Simulation summary

## rhombohedral calcium hexafluoroplatinate (R-3), hole carriers
r2SCAN + spin-orbit coupling results
remark: The holes are so heavy that they may hop rather than move in bands, which the calculation assumes
absolute Seebeck coefficient S(T = 900 K) at doping level N = 1e+18 cm⁻³: 851 μV K⁻¹
absolute Seebeck coefficient S(T = 900 K) at doping level N = 1e+19 cm⁻³: 652 μV K⁻¹
absolute Seebeck coefficient S(T = 900 K) at doping level N = 1e+20 cm⁻³: 454 μV K⁻¹
absolute Seebeck coefficient S(T = 900 K) at doping level N = 1e+21 cm⁻³: 252 μV K⁻¹